Simulation summary

compound & system & method & remark & result \\
\hline
dehydrated amorphous SiO$_2$ with strained, exposed Si sites and 1.4 free OH/nm² & Si atom (bonded to 3 C and N; one of 2 alike) of intact adsorbed SiMe3(NHSiMe3), surface coverage 0.69 nm⁻² & PBEsol ΔSCF on r2SCAN+rVV10 geometries & its lab check passed, but had no case like this; one small patch, and a learned potential made the glass; the surface is metastable, as it has a lower form & core-level Si 2p3/2 binding energy (from the vacuum level of the adsorbate-free surface, calibrated to one measured line) 107.07 eV; core-level Si 2p3/2 binding-energy shift (relative to the substrate's own line) -1.50 eV \\
bare Co(0001) & reaction AcOH → OAc* + H* (by O-H scission; AcOH = acetic acid), 0.84 nm² cell & optB88-vdW//r2SCAN+rVV10 & r2SCAN+rVV10 missed its lab check on barriers & activation barrier (from the adsorbed state) 0.50 eV; transition-state energy (relative to the separated reactants) -0.26 eV \\
S substituting for Ti at the coincidence interface of C54 TiSi2(001) with Si-terminated 3C-SiC(111) & substituting for Ti 3.3 Å from the interface plane, one solute atom per 0.59 nm², matched at 3:7 surface cells, rotated by 10.7°, SiC strained by 1.6% and 1%, with a the shortest axis and c the longest & r2SCAN & not checked against measurements; an idealized interface, with no sites tried inside the SiC; the solute relaxes over 1 Å off that site & segregation energy from a substitutional site in bulk TiSi2 (negative if bound) -1.29 eV \\
L12 Cu$_3$Au & - & LAK & not checked against measurements & ballistic conductance per area (across the (001) plane) 0.806 ×10¹⁵ S/m²; ballistic conductance per area (across the (110) plane) 0.861 ×10¹⁵ S/m²; ballistic conductance per area (across the (111) plane) 0.855 ×10¹⁵ S/m²; ballistic conductance per area (mean over all planes) 0.839 ×10¹⁵ S/m² \\